Calculated properties

Cs₃NaBe₂H₈ (P3̄m1, trigonal) by r²SCAN => volume per atom 17.1 Å³/atom
Cm3Re2O10 (C2/m) by r²SCAN => volume per atom 12.7 Å³/atom
PbTiS₃ (Pnma, orthorhombic) by r²SCAN => volume per atom 22.1 Å³/atom
Na₃CeY₂Se₆ (C2/m, monoclinic) by r2SCAN+rVV10 => volume per atom 25.9 Å³/atom
SrCaPdAu (F4̄3m, cubic) by r²SCAN => volume per atom 24.6 Å³/atom
CaIn₂Sb (I4̄m2, tetragonal) by r2SCAN+rVV10 => volume per atom 26.4 Å³/atom
AgPd₂O₄ (C2/m, monoclinic) by r²SCAN => volume per atom 13.6 Å³/atom
SrY4Se6 (Cmcm) by r2SCAN+rVV10 => volume per atom 26.0 Å³/atom
CaPdZn₂Si (Imm2, orthorhombic) by r²SCAN => volume per atom 18.0 Å³/atom
GdTmCl₆ (C2, monoclinic) by r2SCAN+rVV10 => volume per atom 29.7 Å³/atom
LaRhSn (Pnma) by r²SCAN => volume per atom 23.2 Å³/atom
Ca₂ZnSnO₅ (Cmc2₁, orthorhombic) by r²SCAN => volume per atom 12.6 Å³/atom